First-principles data

| compound | system | theory | remark | result |
|---|---|---|---|---|
| amorphous 1:1:4 indium-gallium-zinc oxide | O atom (bonded to 1 In and 3 Zn at 1.96 to 2.17 Å), sample 6, generated by quenching, no defect introduced | r2SCAN with semicore states | such values missed their lab check; a learned potential made the glass; the sign means little, as η is near 1 | quadrupole coupling C_Q of ¹⁷O -2.39 MHz |
| amorphous In-Ga-Zn oxide (In:Ga:Zn = 10:1:1) | O atom (bonded to 3 In at 1.97 to 2.20 Å), defect-free, quenched sample 5 | LAK on r2SCAN geometries | such values missed their lab check; a learned potential made the glass | quadrupole coupling C_Q of ¹⁷O 3.50 MHz |
| Ga2O3 in the amorphous state | O atom (bonded to 3 Ga; 2.37 Å from the defect) at an O vacancy holding one H (charge -1; as H on metal; the missing O was bonded to 3 Ga; nearest metals Ga at 1.5 Å, Ga at 1.7 Å, Ga at 2.0 Å, Ga at 3.1 Å and Ga at 3.3 Å) | HSE06 on r2SCAN geometries | such values missed their lab check; a learned potential made the glass; metals trap two of the electrons | quadrupole coupling C_Q of ¹⁷O 5.92 MHz |
| amorphous In-Zn mixed oxide with a molar In-to-Zn ratio of 1:2 | O atom (neighbours In at 2.14 Å (which has 5 O), In at 2.14 Å (6 O), In at 2.16 Å (6 O); 2.52 Å from the defect) at interstitial H (charge -1; as H on metal; nearest metals Zn at 1.6 Å, In at 2.2 Å, Zn at 2.4 Å, In at 3.1 Å and Zn at 3.1 Å) | LAK on r2SCAN geometries | such values missed their lab check; a learned potential made the glass; usually not the lowest form at this charge; the sign means little, as η is near 1 | quadrupole coupling C_Q of ¹⁷O -5.68 MHz; field-gradient asymmetry η 0.97 |
| InGaZnO4 (amorphous, quench rate = 270 K/ps) | O atom (bonded to 2 In and 1 Ga; 2.99 Å from the defect) at an O vacancy (charge +2; the missing O was bonded to 1 In and 2 Ga; nearest metals Ga at 2.0 Å, In at 2.1 Å, In at 2.8 Å, Ga at 3.0 Å and Ga at 3.1 Å) | HSE06 on r2SCAN geometries | such values missed their lab check; a learned potential made the glass | quadrupole coupling C_Q of ¹⁷O 5.12 MHz |
| amorphous 1:3:6 indium-gallium-zinc oxide | O atom (bonded to 1 In, 1 Ga and 1 Zn at 1.82 to 2.03 Å), sample 7, generated by quenching, no defect introduced | LAK on r2SCAN geometries | such values missed their lab check; a learned potential made the glass | quadrupole coupling C_Q of ¹⁷O 4.31 MHz |
| amorphous In-Zn mixed oxide with a molar In-to-Zn ratio of 2:1 | O atom (bonded to 2 In and 2 Zn; 3.44 Å from the defect) at an O vacancy holding one H (charge +1; as H on metal; the missing O was bonded to 3 In; nearest metals In at 2.1 Å, In at 2.2 Å, In at 2.5 Å, Zn at 3.1 Å and Zn at 3.1 Å) | r2SCAN | such values missed their lab check; a learned potential made the glass; the sign means little, as η is near 1 | quadrupole coupling C_Q of ¹⁷O 1.83 MHz; field-gradient asymmetry η 0.98 |
| amorphous Ga-Zn mixed oxide with a molar Ga-to-Zn ratio of 1:2 | O atom (bonded to 2 Ga and 1 Zn at 1.81 to 2.01 Å), sample 3, generated by quenching, no defect introduced | r2SCAN with semicore states | such values missed their lab check; a learned potential made the glass; the sign means little, as η is near 1 | quadrupole coupling C_Q of ¹⁷O 5.69 MHz |